Calculated properties

Task: estimate the transition-state theory on rev-vdW-DF2//r2SCAN+rVV10 result for the reaction BuCCH → C6H9* + H* (by C-H scission, opening one of the surface's Si-O bonds; BuCCH = 1-hexyne) on methylated a-SiO2 (SiOCH model) with 2.8 Si-CH3 and 1.4 OH per nm² (surface cell area 1.45 nm², p = 10 Pa) (remark: this method missed its lab check on sticking probabilities; one patch of a glass that a learned potential made; the slab may have a lower form; with estimated vibrations).
Answer: log10 k_fwd (k_fwd in s⁻¹, adsorbed reactant) at 250 °C -9.4